{"formula": "Ca3Cu4Sn4", "sg": "Immm, No. 71", "xc": "DFT-r2SCAN", "elastic shear modulus [GPa]": 35, "Young modulus [GPa]": 88}
{"formula": "MgNi2F6", "sg": "P42/mnm", "case": "(103) surface", "xc": "r2SCAN+U", "surface energy per unit area [J/m^2]": 0.88}
{"formula": "FeNbTe3", "sg": "P21/m", "case": "no spin", "xc": "DFT-r2SCAN", "V/N [Å³/atom]": 26.7}
{"formula": "scheelite SrWO4", "sg": "I41/a", "xc": "AMSET (on r2SCAN's bands)", "photodiode electron mobility μn [cm²/Vs]": 2.0, "photodiode hole mobility μh [cm²/Vs]": 1.7}
{"formula": "Sc4GeSe3", "sg": "I4/mmm, No. 139", "xc": "r2SCAN, from the optical spectrum", "intraband plasma energy ħω_p [eV]": 4.20}
{"formula": "LaIr2Al2", "sg": "P4/nmm, No. 129", "xc": "Eliashberg theory (on r2SCAN's linear response, with PBEsol's spin-orbit correction)", "λ⟨ω²⟩ (r2SCAN, with any SOC correction) [meV²]": 139, "Allen-Dynes logarithmic average frequency ωln (r2SCAN, any SOC correction included) [meV]": 9.9}
{"formula": "AgCuZnSiTe4", "sg": "I-4, No. 82", "xc": "r2SCAN+rVV10", "volumetric mass density [g/cc]": 5.80, "formation energy ΔEcp relative to the most competing phases [meV per atom]": 28, "E_coh [eV per atom]": 3.16}
{"formula": "Ca2(CN2)F2", "sg": "P-3m1, No. 164", "xc": "r2SCAN+rVV10", "volumetric mass density [g/cc]": 2.69, "formation energy ΔEcp relative to the most competing phases [meV per atom]": 11, "E_coh [eV per atom]": 5.79}